Simulation summary

Crystal	Symmetry	Theory	Remark	Result
HfAu4Ag	C2/m	r²SCAN	doubtful: it relaxed to a cell whose proportions differ from the given one's by over 8%	formation energy -0.31 eV per atom
Lu3CuSiSe7	P63	N12	-	mean electron effective mass 0.40 electron masses
Nb2Ru	P-3m1, #164	r²SCAN	-	density 9.709 g/cm³; mean distance to the nearest neighbour 2.748 Å; lattice constant a 4.526 Å; lattice constant c 5.533 Å; mean distance from the Nb site to its 8 nearest neighbours 2.770 Å
ZrNbS4	P2/m, #10	r2SCAN+D3(BJ)	-	density 4.151 g/cm³; mean distance to the nearest neighbour 2.494 Å; lattice constant a 5.853 Å; lattice constant b 3.498 Å; lattice constant c 6.104 Å; β of the conventional cell 90.39 °
La2MnIr4As3	P-4m2, #115	HSE06	not the ground state; doubtful: it includes the strain energy of another functional's geometry	formation energy -0.89 eV per atom
Co4Zn3Sn	I4/mmm, #139	SCAN+rVV10	-	density of states within about 0.2 eV of the Fermi level 0.455 states/eV per atom
KGa6	Pm-3m, #221	vdW-DF2	-	formation energy 0.01 eV per atom
Ga2Ge2Te7	C2/m, #12	PET-OMat-S (machine-learned potential)	-	volume 39.6 Å³ per atom